DFT (r2SCAN) predicts that Mg₂Rh [I4/mmm] has a shear modulus of 47 GPa and a Young's modulus (Y) of 116 GPa. r2SCAN+rVV10 gives thallium tetrafluoroaluminate [P4/mbm] a shear modulus of 36 GPa and a Young's modulus (Y) of 90 GPa.